Relaxed structures from a DFT study of interstitial P in MgZnO2 (Pmc21)

They can include metastable forms and reference structures, such as a clean host or a free molecule. Learned potentials proposed many of the starting structures, and made any amorphous part.

A periodic cell (Mg16O32PZn16, charge +2, net moment 1 μB), relaxed in DD-RSH-CAM with forces of up to 0.18 eV/Å left:
65
Lattice="-6.5291 5.614 5.1527 -6.5291 5.614 -5.1527 -6.5291 -5.614 5.1527" pbc="T T T"
Mg -9.793 4.653 -2.575
Mg -6.572 4.793 -2.583
O -8.114 3.82 -1.983
O -9.832 6.506 -1.961
Zn -11.551 9.305 -0.106
Mg -6.502 0.923 -0.013
Mg -3.262 0.911 -0.001
Mg -9.774 0.954 0.019
Zn -11.418 3.784 0.007
Zn -8.16 3.804 -0.014
Mg -9.788 6.558 -0.014
Zn -4.851 3.768 0.37
O -8.11 1.905 0.457
O -4.887 1.852 0.54
O -11.452 1.861 0.573
O -13.062 4.708 0.58
O -9.79 4.71 0.637
O -6.519 4.714 0.618
O -11.43 7.475 0.621
O -13.06 10.284 0.634
Mg -9.482 -1.468 1.98
O -9.327 0.451 2.415
Zn -7.949 1.924 2.416
Zn -14.823 1.853 2.502
Zn -11.816 2.079 2.481
Mg -13.105 4.695 2.516
Zn -11.407 7.064 2.474
Mg -6.529 -0.97 2.612
Zn -4.894 1.789 2.55
Mg -9.782 4.581 2.589
Mg -6.575 4.64 2.583
Zn -14.625 7.567 2.675
Mg -16.32 4.582 2.903
O -14.613 3.693 3.093
O -4.986 3.672 3.09
O -16.323 6.572 3.059
O -8.106 -1.997 3.179
O -4.887 -1.822 3.204
O -11.109 -1.06 3.177
O -6.508 0.899 3.181
O -13.238 0.981 3.238
O -8.173 3.682 3.176
O -11.48 3.824 3.179
O -13.054 6.523 3.192
O -9.775 6.465 3.19
P -10.453 0.368 3.474
Zn -14.491 3.649 4.992
Mg -6.576 0.946 5.13
Mg -6.547 -4.701 5.161
Zn -8.188 -1.877 5.181
Mg -13.095 0.979 5.215
Zn -11.42 3.727 5.2
Zn -8.186 3.704 5.183
O -16.3 4.566 5.275
O -8.171 -3.79 5.701
O -14.745 1.891 5.813
O -8.143 1.859 5.829
O -13.066 4.696 5.79
O -9.794 4.674 5.765
O -11.513 1.897 5.892
O -9.744 -1.016 6.037
Mg -9.825 0.919 5.981
Zn -14.629 1.745 7.796
Zn -11.523 1.929 7.868
O -13.044 0.832 8.389

A periodic cell (Mg16O32PZn16, charge +1), relaxed in DD-RSH-CAM with forces of up to 0.13 eV/Å left:
65
Lattice="-6.5291 5.614 5.1527 -6.5291 5.614 -5.1527 -6.5291 -5.614 5.1527" pbc="T T T"
O -4.529 3.82 -2.674
Mg -6.479 4.678 -2.721
Mg -9.762 4.661 -2.555
O -8.077 3.81 -1.995
O -9.774 6.519 -1.943
Zn -11.826 9.262 -0.351
Mg -6.553 0.938 0.046
Mg -3.254 0.912 -0.004
Mg -13.076 0.971 0.02
Mg -9.777 1.191 0.028
Zn -11.45 3.818 0.048
Zn -8.14 3.842 -0.016
Mg -9.782 6.552 0.012
O -11.512 7.376 0.475
O -13.227 10.322 0.508
O -4.883 1.775 0.615
O -11.465 1.929 0.607
O -8.103 1.992 0.581
Zn -4.887 3.665 0.591
O -9.795 4.699 0.627
O -6.472 4.692 0.576
O -13.077 4.703 0.731
O -9.533 -0.173 1.364
Mg -6.647 4.777 2.526
Zn -11.412 7.354 2.455
Mg -6.535 -0.966 2.586
Zn -4.911 1.705 2.618
Zn -14.656 1.816 2.643
Zn -11.366 1.907 2.602
Zn -8.194 1.911 2.573
Mg -16.294 4.68 2.628
Mg -9.816 4.672 2.585
Mg -13.072 4.678 2.679
Zn -14.638 7.528 2.671
O -4.971 3.732 2.852
O -12.97 0.877 3.143
O -4.879 -1.809 3.216
O -6.596 0.896 3.192
O -11.442 3.789 3.205
O -8.177 3.797 3.156
O -16.312 6.541 3.218
O -9.799 6.548 3.177
O -13.02 6.568 3.235
O -8.071 -1.874 3.35
O -14.714 3.731 3.251
Mg -9.593 -0.683 3.368
O -9.779 1.213 3.535
Mg -12.94 0.889 5.102
Zn -8.286 3.727 5.129
Mg -6.622 0.884 5.162
Zn -14.547 3.491 5.23
Zn -11.443 3.751 5.181
Zn -8.05 -1.967 5.303
Mg -9.805 1.119 5.44
O -9.776 -0.886 5.641
O -14.572 1.619 5.743
O -8.187 -3.805 5.827
O -13.092 4.666 5.772
O -9.845 4.689 5.793
O -11.48 1.908 5.871
O -8.119 1.903 5.864
P -16.677 4.03 6.22
Zn -14.714 1.918 7.718
Zn -11.478 1.919 7.837
O -13.085 0.958 8.38

A periodic cell (Mg16O32PZn16, net moment 1 μB), relaxed in DD-RSH-CAM with forces of up to 0.10 eV/Å left:
65
Lattice="-6.5291 5.614 5.1527 -6.5291 5.614 -5.1527 -6.5291 -5.614 5.1527" pbc="T T T"
O -6.51 5.501 -3.799
Mg -6.548 4.802 -1.962
O -9.764 6.491 -2.022
O -8.191 3.731 -1.929
O -4.91 3.725 -1.925
Zn -11.064 9.117 -0.205
Mg -6.553 0.901 -0.072
Mg -9.725 6.471 -0.06
Mg -9.818 0.913 -0.019
Mg -3.285 0.913 -0.019
Zn -11.425 3.806 -0.036
Zn -8.221 3.646 0.064
Zn -4.88 3.647 0.068
O -4.933 1.77 0.549
O -11.394 1.94 0.54
O -6.551 4.677 0.523
O -11.349 7.298 0.528
P -13.08 9.845 0.452
O -8.17 1.771 0.551
O -13.082 4.679 0.573
O -9.79 4.668 0.579
Mg -9.851 -0.988 2.532
Mg -6.554 -0.97 2.548
Mg -3.258 -0.986 2.536
Zn -11.504 1.849 2.547
Zn -8.204 1.762 2.521
Zn -4.901 1.76 2.518
Mg -13.082 4.658 2.529
Mg -9.86 4.673 2.513
Zn -14.703 7.495 2.516
Zn -11.456 7.49 2.519
Zn -14.661 1.854 2.553
Mg -6.553 4.596 2.585
O -8.266 3.669 2.987
O -4.838 3.669 2.981
O -8.194 -1.85 3.142
O -4.913 -1.849 3.14
O -9.871 0.876 3.129
O -14.704 3.758 3.127
O -11.459 3.756 3.125
O -13.081 6.523 3.115
O -6.552 0.888 3.162
O -16.323 6.515 3.176
O -9.836 6.511 3.178
O -13.084 1.128 3.49
Zn -8.576 3.523 4.952
Mg -6.549 -4.372 5.078
Zn -8.21 -1.811 5.118
Mg -9.902 0.862 5.092
Mg -6.552 0.927 5.128
Zn -14.645 3.712 5.104
Zn -11.522 3.712 5.102
Mg -13.081 1.021 5.39
O -8.234 -3.681 5.698
O -9.84 -0.942 5.734
O -8.279 1.698 5.677
O -16.247 4.659 5.723
O -13.084 4.678 5.74
O -9.927 4.665 5.728
O -14.756 1.873 5.795
O -11.406 1.873 5.793
Mg -9.772 -0.939 7.669
Zn -14.772 1.876 7.757
Zn -11.389 1.877 7.756
O -13.08 0.913 8.281

A periodic cell (Mg16O32PZn16, charge -1), relaxed in DD-RSH-CAM with forces of up to 0.17 eV/Å left:
65
Lattice="-6.5291 5.614 5.1527 -6.5291 5.614 -5.1527 -6.5291 -5.614 5.1527" pbc="T T T"
Mg -6.527 4.713 -2.585
O -8.185 3.831 -2.058
O -4.931 3.777 -1.976
O -9.832 6.592 -2.021
O -8.182 1.068 -0.384
Mg -10.053 0.826 -0.202
Mg -6.311 0.824 -0.206
Zn -8.186 4.157 -0.107
Mg -9.841 6.73 -0.071
Mg -3.225 0.963 -0.01
Zn -11.385 3.754 0.01
Zn -4.985 3.753 0.012
Zn -11.516 9.374 -0.031
Mg -13.025 6.52 0.265
O -11.524 1.844 0.541
O -4.843 1.843 0.539
O -13.076 4.6 0.619
O -9.889 4.93 0.582
O -6.482 4.93 0.583
O -11.425 7.561 0.599
O -13.087 10.351 0.62
P -8.178 2.168 0.882
Zn -11.333 1.85 2.538
Zn -5.04 1.85 2.536
Mg -13.049 4.579 2.544
Mg -9.778 4.673 2.542
Mg -6.592 4.673 2.543
Mg -9.838 -0.9 2.613
Mg -6.532 -0.9 2.614
Mg -3.313 -0.901 2.567
Zn -14.714 1.904 2.563
Zn -11.332 7.538 2.55
Zn -14.713 7.434 2.756
O -12.903 6.47 2.946
O -16.521 6.47 2.951
O -8.185 -1.826 3.122
O -13.067 0.979 3.132
Zn -8.185 1.753 3.106
O -11.397 3.74 3.136
O -4.972 3.741 3.135
O -4.909 -1.838 3.175
O -14.714 3.783 3.185
O -9.759 6.545 3.187
O -8.185 3.794 3.289
O -9.905 0.852 3.455
O -6.465 0.852 3.458
Mg -6.614 -4.65 5.143
Zn -8.186 -1.863 5.112
Mg -13.059 1.116 5.083
Zn -11.381 3.757 5.122
Zn -14.713 3.906 5.184
Zn -8.183 3.752 5.262
Mg -9.873 0.907 5.414
O -8.184 -3.728 5.741
O -14.714 1.964 5.689
O -9.823 -1.011 5.772
O -8.185 1.848 5.815
O -11.473 1.944 5.752
O -16.44 4.685 5.785
O -12.986 4.684 5.785
O -9.81 4.735 5.772
Mg -9.848 -1.034 7.697
Zn -14.712 1.903 7.672
Zn -11.563 1.923 7.704
O -13.137 0.931 8.34

A periodic cell (Mg16O32PZn16, charge +1), relaxed in r2SCAN with forces of up to 0.29 eV/Å left:
65
Lattice="-6.5291 5.614 5.1527 -6.5291 5.614 -5.1527 -6.5291 -5.614 5.1527" pbc="T T T"
O -4.522 3.81 -2.658
Mg -6.448 4.648 -2.714
Mg -9.753 4.652 -2.558
O -8.067 3.811 -1.994
O -9.775 6.518 -1.944
Zn -11.794 9.298 -0.362
Mg -3.248 0.913 -0.014
Mg -13.077 0.975 0.033
Mg -9.78 1.206 0.019
Zn -11.46 3.825 0.049
Zn -8.146 3.853 -0.02
Mg -9.791 6.552 0.014
Mg -6.563 0.943 0.056
Zn -4.878 3.649 0.543
O -6.457 4.691 0.542
O -11.505 7.396 0.477
O -13.222 10.318 0.505
O -4.88 1.763 0.601
O -11.473 1.937 0.612
O -8.103 2.007 0.588
O -9.801 4.696 0.623
O -13.08 4.719 0.739
O -9.521 -0.156 1.375
Mg -6.643 4.77 2.508
Zn -11.42 7.358 2.467
Mg -6.536 -0.98 2.577
Zn -4.913 1.699 2.617
Zn -11.36 1.913 2.598
Zn -8.204 1.914 2.571
Mg -16.304 4.661 2.616
Mg -9.824 4.665 2.583
Zn -14.651 1.815 2.655
Mg -13.086 4.677 2.696
Zn -14.64 7.528 2.685
O -4.98 3.722 2.838
O -12.963 0.871 3.124
O -8.18 3.798 3.15
O -4.876 -1.809 3.219
O -6.604 0.891 3.178
O -11.449 3.79 3.208
O -16.314 6.532 3.209
O -9.796 6.549 3.17
O -13.021 6.571 3.246
O -8.075 -1.888 3.345
O -14.722 3.724 3.268
Mg -9.604 -0.683 3.393
O -9.783 1.233 3.554
Mg -12.93 0.899 5.08
Zn -8.284 3.715 5.117
Mg -6.619 0.903 5.151
Zn -11.449 3.752 5.179
Zn -8.041 -1.971 5.309
Zn -14.57 3.479 5.255
Mg -9.807 1.135 5.475
O -9.772 -0.879 5.642
O -8.193 -3.804 5.836
O -14.576 1.588 5.751
O -13.107 4.666 5.763
O -9.845 4.687 5.788
O -11.495 1.921 5.886
O -8.108 1.91 5.877
P -16.649 4.025 6.201
Zn -14.707 1.917 7.711
Zn -11.484 1.916 7.851
O -13.088 0.952 8.386

A periodic cell (Mg16O32PZn16, atomic moments summing to 0.6 μB), relaxed in r2SCAN with forces of up to 0.17 eV/Å left:
65
Lattice="-6.5291 5.614 5.1527 -6.5291 5.614 -5.1527 -6.5291 -5.614 5.1527" pbc="T T T"
Mg -6.553 4.58 -2.572
O -8.263 3.663 -2.165
O -4.842 3.664 -2.17
O -9.841 6.504 -1.969
Zn -4.571 3.516 -0.192
Zn -8.545 3.552 -0.187
Mg -9.906 0.877 -0.079
Mg -3.187 0.874 -0.079
Zn -11.525 3.7 -0.062
Mg -6.552 0.937 -0.02
Mg -9.817 6.531 -0.011
Zn -11.407 9.255 0.069
Mg -13.079 1.03 0.28
P -6.55 4.222 0.442
O -8.277 1.703 0.521
O -4.819 1.677 0.531
O -13.082 10.288 0.524
O -13.086 4.682 0.581
O -9.932 4.666 0.573
O -11.469 7.384 0.556
O -11.395 1.88 0.656
O -6.5 5.512 1.362
Mg -6.554 -0.965 2.524
Mg -9.775 -0.944 2.519
Mg -3.331 -0.949 2.514
Zn -8.175 1.884 2.503
Zn -4.923 1.878 2.51
Mg -13.084 4.64 2.543
Mg -9.787 4.612 2.53
Zn -14.737 7.368 2.529
Zn -11.429 7.369 2.526
Zn -14.78 1.872 2.622
Zn -11.379 1.884 2.617
O -8.175 -1.861 3.124
O -4.933 -1.86 3.122
O -13.078 0.9 3.115
O -6.553 0.909 3.098
O -14.722 3.762 3.143
O -11.445 3.767 3.147
O -16.409 6.482 3.11
O -9.755 6.485 3.111
O -9.786 0.9 3.179
O -8.183 3.725 3.212
O -4.913 3.712 3.223
Mg -6.543 4.805 3.21
O -13.082 6.502 3.165
Zn -8.122 -1.908 5.096
Mg -9.821 0.921 5.14
Mg -6.551 0.905 5.065
Mg -13.075 1.249 5.067
Zn -14.742 3.802 5.118
Zn -11.422 3.82 5.121
Zn -8.22 3.635 5.209
O -9.726 -0.952 5.717
O -8.165 1.766 5.708
O -14.768 1.932 5.704
O -11.388 1.951 5.702
O -16.374 4.68 5.728
O -13.086 4.68 5.718
O -9.777 4.677 5.724
O -8.234 -3.732 5.812
Mg -9.854 -1.005 7.678
Zn -14.646 1.849 7.702
Zn -11.516 1.852 7.699
O -13.082 1.141 8.668
